Simulation summary

| Formula | Case | Method | Nearest-neighbor Au–P distance [Å] | Au–P distance (2nd to 4th nearest P atoms) [Å] |
|---|---|---|---|---|
| InP | Au substituting for In (Au_In), neutral defect with 2 unpaired electrons | r2SCAN | 2.41 | 2.46 |